Formula  Symmetry  Functional  Result
Zn2Ga8Sn  Cmmm  r²SCAN  Im ε_inter at ħω = 0.5 eV 139; Im ε_inter at ħω = 0.75 eV 105; Im ε_inter at ħω = 1 eV 81; Im ε_inter at ħω = 1.25 eV 68; Im ε_inter at ħω = 1.5 eV 48; Im ε_inter at ħω = 2 eV 28
Sc5Pt4Cu  P4/mmm  r²SCAN  shortest Sc–Cu distance 2.82 Å; shortest Sc–Pt distance 2.83 Å